substitutional C on the Si site near the SiO2/4H-SiC(11-20) interface, 0.6 Å deep in the a-SiO2 layer measured from interface 2, bonded to 1 C and 3 O
functional: hybrid DFT (HSE06)
remark: one site in one model; involves a charge that breaks a bond of the interface's own; this method missed its lab check
effective correlation energy U (charge 0): 2.23 eV